Formula	Space group	Method	Result
La2MgCoSn	P4/mmm, No. 123	r²SCAN	La 5d PDOS at EF (states/eV/La atom) 0.41; La 4f PDOS at EF (states/eV/La atom) 0.078; Co 3d PDOS at EF (states/eV/Co atom) 0.21; Sn 5s PDOS at EF (states/eV/Sn atom) 0.017; Sn 5p PDOS at EF (states/eV/Sn atom) 0.55
Pd8PtZn2	C2/m, No. 12	r²SCAN	Pd 4d PDOS at EF (states/eV/Pd atom) 1.16; Pt 5d PDOS at EF (states/eV/Pt atom) 1.48; Zn 3d PDOS at EF (states/eV/Zn atom) 0.010
Fe2Zn	Cmcm, No. 63	r²SCAN	Fe 3d PDOS at EF (states/eV/Fe atom) 0.44; Zn 3d PDOS at EF (states/eV/Zn atom) 0.012
HfCrB4	Cmmm, No. 65	r²SCAN	Hf 5d PDOS at EF (states/eV/Hf atom) 0.29; Cr 3d PDOS at EF (states/eV/Cr atom) 0.86; B 2p PDOS at EF (states/eV/B atom) 0.062